## a shorted capacitor of wurtzite Al0.67Sc0.33N (0001) between Nb-ended NbN(111) electrodes, 8 cation planes thick, ordered alloy with zigzag chains of the rarer cation, rock-salt NbN strained to fit the film, abrupt single-domain model, planes counted from the interface that the polarization points away from
r2SCAN+rVV10 results
remark: not checked against measurements; the electrode is strained by up to 5.0%
g(EF) for cation layer 7: 0.012 per eV per cation
g(EF) for cation layer 8: 0.050 per eV per cation

## V_O defect in the interface region of a-HfO2 on a-In2O3, 6.5 Å into the amorphous In2O3 from interface 1, total charge +2, reaction: H in the O vacancy + H on a nearby anion → the vacancy + H2
r2SCAN + harmonic transition-state theory results
remark: one path at one site in one model; the reactants have a lower arrangement; only H's modes are counted; no tunnelling; not checked against measurements
hydrogen-to-deuterium isotope effect on the forward reaction rate at 125 °C: 2.9
hydrogen-to-deuterium isotope effect on the forward reaction rate at 400 °C: 2.1